Formula  Theory  Remark  Decadic logarithm of the reaction rate constant in cm³ per molecule per second at 100 °C in the high-pressure limit  Decadic logarithm of the reaction rate constant in cm³ per molecule per second at 200 °C in the high-pressure limit  Decadic logarithm of the reaction rate constant in cm³ per molecule per second at 300 °C in the high-pressure limit  Decadic logarithm of the reaction rate constant in cm³ per molecule per second at 400 °C in the high-pressure limit
the gas-phase ligand exchange RuF5 + GeH4 → RuHF4 + GeH3F  transition-state theory with Eckart tunneling on r2SCAN-D4//ωB97X-D3(BJ)  not checked against measurements; overstated, as the saddle lies below the reactants  -9.5  -9.6  -9.9  -10.3